Simulation summary

compound  space group  case  theory  result
Cd5Hg3Se4Te4  Pm, monoclinic  Cl on the Te site (site 1 of 4), site fraction 1/8  HSE  calculated widest gap near the Fermi level 0.344 eV; calculated gap between filled and empty levels 0.000 eV
SrCaGe(110) surface  F-43m, cubic  13.0 Å thick  TASK  electron affinity 1.8 eV
SrPtNiGa2  P4/nmm, tetragonal  -  r2SCAN+rVV10  density of states within about 0.4 eV of the Fermi level 0.493 states/eV per atom
TiPd3Zn2  P4/mmm, tetragonal  -  r²SCAN  net magnetic moment 0.1 μB per atom